Simulation summary

| Formula | Space group | Case | Method | Nearest-neighbor Fe-N distance (charge state -2) [Å] | Fe dopant offset from the lattice site at q = -2 [Å] |
|---|---|---|---|---|---|
| Al7BN8 | Cm | Fe on Al's site, an ordered alloy, on the 4b site with 4 N neighbours at a mean 1.90 Å | HSE06 | 2.01 | 0.34 |